Computed values

[ωB97M-V/SMD//B3LYP-D4 with 12 explicit outer waters] reaction [MoO4]²⁻ + C9H7NO ⇌ [MoO3(C9H6NO)(OH)]²⁻ in aqueous solution, ligand, in any protonation state: 8-hydroxyquinolinate (remark: not checked against measurements, and ωB97M-V/SMD's mean absolute error on binding constants is 1.8 log units): log K value for the reaction at 25 °C = 0.3, standard molar Gibbs energy of reaction at 25 °C = -1.9 kJ/mol
[ωB97M-V/SMD//B3LYP-D4 with no outer waters] aqueous ligand substitution [TaO(OH)3(H2O)2] + C4H6O4 → [TaO(C4H5O4)(OH)2(H2O)2] + H2O, ligand, in any protonation state: succinate (remark: not checked against measurements, and ωB97M-V/SMD's mean absolute error on binding constants is 8.1 log units): log K value for the reaction at 25 °C = 3.9, standard molar Gibbs energy of reaction at 25 °C = -22.1 kJ/mol
[PBE0-D3(BJ)/SMD//B3LYP-D4 with no outer waters and a literature proton hydration energy] aqueous-phase conversion of [GeCl3(OH)] to [GeCl4] with uptake of Cl⁻ and H⁺ and release of H2O (remark: not checked against measurements, and ωB97M-V/SMD's mean absolute error on binding constants is 8.1 log units): log K value for the reaction at 25 °C = 3.5
[PBE0-D3(BJ)/SMD//B3LYP-D4 with no outer waters] aqueous ligand substitution [Si(OH)4] + C2H5NO2 → [Si(C2H4NO2)(OH)3] + H2O, ligand, in any protonation state: glycinate (remark: not checked against measurements, and ωB97M-V/SMD's mean absolute error on binding constants is 8.1 log units): log K value for the reaction at 25 °C = -5.0
[LC-ωPBE-D3(BJ)/SMD//B3LYP-D4 with no outer waters] the aqueous equilibrium [Hf(OH)4(H2O)2] + CH2O2 ⇌ [Hf(CHO2)(OH)3(H2O)2] + H2O, ligand, in any protonation state: formate (remark: not checked against measurements, and ωB97M-V/SMD's mean absolute error on binding constants is 8.1 log units): log K value for the reaction at 25 °C = 6.5
[ωB97M-V/C-PCM//B3LYP-D4 with no outer waters] aqueous equilibrium [WO3(OH)]⁻ + C2H5NO2 ⇌ [WO2(C2H4NO2)(OH)2]⁻, ligand, in any protonation state: glycinate (remark: not checked against measurements, and ωB97M-V/SMD's mean absolute error on binding constants is 8.1 log units): log K value for the reaction at 25 °C = 8.2
[DLPNO-CCSD(T)/CBS//B3LYP-D4 plus ωB97M-V/SMD solvation with no outer waters] ligand substitution in aqueous medium ([As(OH)3] + C6H6O2 ⇄ [As(C6H4O2)(OH)] + 2 H2O), ligand, in any protonation state: catecholate (remark: not checked against measurements, and ωB97M-V/SMD's mean absolute error on binding constants is 8.1 log units): log K value for the reaction at 25 °C = 2.3
[PBE0-D3(BJ)/SMD//B3LYP-D4 with 12 explicit outer waters] the aqueous equilibrium [SbF2(OH)(H2O)2] + HF ⇌ [SbF3(H2O)2] + H2O (remark: not checked against measurements, and ωB97M-V/SMD's mean absolute error on binding constants is 1.8 log units; a structure keeps a stray imaginary mode): log K value for the reaction at 25 °C = 2.9
[DLPNO-CCSD(T)/CBS//B3LYP-D4 plus ωB97M-V/SMD solvation with no outer waters] ligand-exchange equilibrium [Si(H2SiO4)(OH)3]⁻ + H4SiO4 ⇌ [Si(H2SiO4)(H3SiO4)(OH)2]⁻ + H2O in water, ligand, in any protonation state: silicate (remark: not checked against measurements, and ωB97M-V/SMD's mean absolute error on binding constants is 8.1 log units): log K value for the reaction at 25 °C = 4.5
[ωB97M-V/C-PCM//B3LYP-D4 with no outer waters] the aqueous equilibrium [SiO(OH)3]⁻ + C2H2O4 ⇌ [Si(C2O4)(OH)3]⁻ + H2O, ligand, in any protonation state: oxalate (remark: not checked against measurements, and ωB97M-V/SMD's mean absolute error on binding constants is 8.1 log units): log K value for the reaction at 25 °C = 15.6
[ωB97M-V/SMD//B3LYP-D4 with no outer waters and a literature proton hydration energy] aqueous equilibrium [Sb(OH)3] + HSO4⁻ + H⁺ ⇌ [Sb(SO4)(OH)(H2O)2], ligand, in any protonation state: sulfate (remark: not checked against measurements, and ωB97M-V/SMD's mean absolute error on binding constants is 8.1 log units): log K value for the reaction at 25 °C = -5.0, standard molar Gibbs energy of reaction at 25 °C = 28.3 kJ/mol
[DLPNO-CCSD(T)/CBS//B3LYP-D4 plus ωB97M-V/SMD solvation with no outer waters] the aqueous equilibrium [TaO(OH)3(H2O)2] + C6H5NO2 ⇌ [TaO(C6H4NO2)(OH)2(H2O)] + 2 H2O, ligand, in any protonation state: picolinate (remark: not checked against measurements, and ωB97M-V/SMD's mean absolute error on binding constants is 8.1 log units): log K value for the reaction at 25 °C = 9.4
[r2SCAN-D4/SMD//B3LYP-D4 with no outer waters] aqueous ligand substitution [Sn(OH)4(H2O)2] + H4SiO4 → [Sn(H3SiO4)(OH)3(H2O)2] + H2O, ligand, in any protonation state: silicate (remark: not checked against measurements, and ωB97M-V/SMD's mean absolute error on binding constants is 8.1 log units): log K value for the reaction at 25 °C = 2.0
[PBE0-D3(BJ)/SMD//B3LYP-D4 with no outer waters] binding of NH3 to [Sb(OH)3] in water to give [Sb(NH3)(OH)3] (remark: not checked against measurements, and ωB97M-V/SMD's mean absolute error on binding constants is 8.1 log units): log K value for the reaction at 25 °C = -1.7
[PBE0-D3(BJ)/SMD//B3LYP-D4 with no outer waters] ligand substitution in aqueous medium ([Ti(OH)4(H2O)2] + C7H6O3 ⇄ [Ti(C7H4O3)(OH)2(H2O)2] + 2 H2O), ligand, in any protonation state: salicylate (remark: not checked against measurements, and ωB97M-V/SMD's mean absolute error on binding constants is 8.1 log units): log K value for the reaction at 25 °C = 7.6
[r2SCAN-D4/SMD//B3LYP-D4 with no outer waters] ligand-exchange equilibrium [TaOF3(OH)(H2O)]⁻ + HF ⇌ [TaF4(OH)2]⁻ + H2O in water (remark: not checked against measurements, and ωB97M-V/SMD's mean absolute error on binding constants is 8.1 log units): log K value for the reaction at 25 °C = 10.9
[ωB97M-V/SMD//B3LYP-D4 with 12 explicit outer waters plus a DLPNO-CCSD(T) correction found without them] aqueous equilibrium [CrO3F]⁻ + HF ⇌ [CrO2F2(OH)]⁻ (remark: not checked against measurements, and ωB97M-V/SMD's mean absolute error on binding constants is 1.8 log units; a large T1 diagnostic): log K value for the reaction at 25 °C = -13.9
[ωB97M-V/SMD//B3LYP-D4 with 12 explicit outer waters plus a DLPNO-CCSD(T) correction found without them] ligand-exchange equilibrium [SiF2(OH)3]⁻ + HF ⇌ [SiF3(OH)2]⁻ + H2O in water (remark: not checked against measurements, and ωB97M-V/SMD's mean absolute error on binding constants is 1.8 log units): log K value for the reaction at 25 °C = 5.6
[LC-ωPBE-D3(BJ)/SMD//B3LYP-D4 with no outer waters] reaction [WO3F(OH)]²⁻ + HF ⇌ [WO2F2(OH)2]²⁻ in aqueous solution (remark: not checked against measurements, and ωB97M-V/SMD's mean absolute error on binding constants is 8.1 log units): log K value for the reaction at 25 °C = 8.9
[ωB97M-V/C-PCM//B3LYP-D4 with no outer waters] ligand-exchange equilibrium [WF6(OH)]⁻ + HF ⇌ [WF7]⁻ + H2O in water (remark: not checked against measurements, and ωB97M-V/SMD's mean absolute error on binding constants is 8.1 log units): log K value for the reaction at 25 °C = 1.6
[r2SCAN-D4/SMD//B3LYP-D4 with 12 explicit outer waters] aqueous ligand substitution [MoO2(OH)2(H2O)] + C4H6O6 → [MoO2(C4H5O6)(OH)(H2O)] + H2O, ligand, in any protonation state: L-tartrate (remark: not checked against measurements, and ωB97M-V/SMD's mean absolute error on binding constants is 1.8 log units): log K value for the reaction at 25 °C = 6.5
[ωB97M-V/SMD//B3LYP-D4 with no outer waters] ligand substitution in aqueous medium ([TaO(OH)3(H2O)2] + C10H16N2O8 ⇄ [Ta(C10H12N2O8)(OH)(H2O)] + 4 H2O), ligand, in any protonation state: ethylenediaminetetraacetate (remark: not checked against measurements, and ωB97M-V/SMD's mean absolute error on binding constants is 8.1 log units): log K value for the reaction at 25 °C = 20.7, standard molar Gibbs energy of reaction at 25 °C = -118.3 kJ/mol
[DLPNO-CCSD(T)/CBS//B3LYP-D4 plus ωB97M-V/SMD solvation with no outer waters] aqueous ligand substitution [B(OH)3] + C6H8O7 → [B(C6H6O7)(OH)(H2O)] + H2O, ligand, in any protonation state: citrate (remark: not checked against measurements, and ωB97M-V/SMD's mean absolute error on binding constants is 8.1 log units): log K value for the reaction at 25 °C = -3.8
[PBE0-D3(BJ)/SMD//B3LYP-D4 with no outer waters] binding of HF to [GeF(OH)3(H2O)] in water to give [GeF2(OH)2(H2O)2] (remark: not checked against measurements, and ωB97M-V/SMD's mean absolute error on binding constants is 8.1 log units): log K value for the reaction at 25 °C = -0.2